formula & system & method & remark & stable charge with the Fermi level at the VBM of GaN [e] & stable charge with the Fermi level at the CBM of GaN [e] \\
\hline
O interstitial near where Al₂O₃ meets the (0001) face of GaN & 3.1 Å into the amorphous Al2O3 from interface 1, the Ga face, (0001), of GaN against Al2O3, bonded to 2 Al + 1 O at charge 0, bonded to 3 Al at charge -2 & r2SCAN & one site in one model; shallow levels aren't counted & 0.00 & -2 \\
N vacancy close to the SiO₂/GaN interface for the two polar orientations of GaN & GaN (0001̄) N-face against SiO₂, interface 2, 5.9 Å into GaN, site bonded to 4 Ga & HISS & one site in one model; shallow levels aren't counted & 3 & -1 \\
N dangling bond (backed by two Si and one Ga) near the interface of Si₃N₄ on the polar faces of GaN & amorphous Si₃N₄ on GaN(0001) (Ga face), interface no. 1, 1.4 Å from the interface into the Si₃N₄ & TASK & one site in one model; shallow levels aren't counted & 0.00 & -1 \\